DFT results

Crystal, Space group, Functional, Result
lead cadmium sulfide (Pb2CdS3), Immm, HSE06, density 7.043 g/cm³; mean distance to the nearest neighbour 2.801 Å; lattice constant a 4.056 Å; lattice constant b 5.891 Å; lattice constant c 12.30 Å; mean distance from the Cd site to its 2 nearest neighbours 2.726 Å
FrCsTiCl6, F-43m, HSE06, calculated band gap 3.70 eV